Computed values

ωB97X-D3(BJ) predicts that the gas-phase protolysis Rh(cod)Cp + HCOOH → Rh(HCOO)(cod) + CpH (cod: 1,5-cyclooctadiene) has a newly formed Rh–O bond distance in product 1 of 2.14 angstrom, a Mayer bond order of the new Rh-O bond in the first product of 0.78, a Hirshfeld atomic charge of rhodium in product 1 of 0.37 e, a new H–C bond length in the second product of 1.11 angstrom and a H-C Mayer BO (bond formed, product 2) of 0.92.